HSE06-D3(BJ)//r2SCAN+rVV10 run on fluorinated α-Al2O3(0001), with 15.3 F per nm², reaction Al(NMe2)* + F* + Ga(NMe2)3(g) → Al(NMe2)2* + GaF(NMe2)2(g) at a top Al atom (originally bonded to 3 O and 3 F), 1.37 nm² cell (remark: not checked against measurements; a state may be metastable) finished: ΔE_uptake of the ligand = 1.94 eV
r2SCAN+rVV10 run on α-AlF3(01-12) with one added AlF3 unit, reaction Al(acac)2* + F* + Sn(acac)2(g) → Al(acac)3* + SnF(acac)(g) at the added Al atom (originally bonded to 5 F), 1.92 nm² cell (remark: not checked against measurements; a state may be metastable; crowded by its periodic images) finished: ΔE_uptake of the ligand = -0.41 eV
RPBE//r2SCAN+rVV10 run on bare a-HfO2, reaction Hf(acac)* + Hacac(g) → Hf(acac)2* + H* (on O) at a top Hf atom (originally bonded to 5 O), 1.19 nm² cell (remark: not checked against measurements; a state may be metastable; crowded by its periodic images; one patch of a glass that a learned potential made) finished: ΔE_uptake of the ligand = 0.51 eV
RPBE//r2SCAN+rVV10 run on amorphous HfF4, reaction Hf* + F* + HNMe2(g) → Hf(NMe2)* + HF(g) at a top Hf atom (originally bonded to 6 F), 1.39 nm² cell (remark: not checked against measurements; one site of one small amorphous model) finished: ΔE_uptake of the ligand = 1.19 eV
r2SCAN+rVV10 run on (100)-oriented β-ZrF4 surface, reaction Zr(C2H5)2* + F* + C2H6(g) → Zr(C2H5)3* + HF(g) at a top Zr atom (originally bonded to 6 F), 1.54 nm² cell (remark: not checked against measurements) finished: ΔE_uptake of the ligand = 3.70 eV
RPBE//r2SCAN+rVV10 run on fluorinated β-Ga2O3(010) with 11.6 F/nm², reaction Ga* + F* + Zn(C2H5)2(g) → Ga(C2H5)* + ZnF(C2H5)(g) at a top Ga atom (originally bonded to 3 F and 2 O), 1.37 nm² cell (remark: not checked against measurements; the surface is metastable, as it has a lower form) finished: ΔE_uptake of the ligand = -0.60 eV
HSE06-D3(BJ)//r2SCAN+rVV10 run on clean In2O3(111) surface of the bixbyite phase, reaction In(OCH3)* + CH3OH(g) → In(OCH3)2* + H* (on O) at a top In atom (originally bonded to 5 O), 1.78 nm² cell (remark: not checked against measurements; a state may be metastable) finished: ΔE_uptake of the ligand = -1.52 eV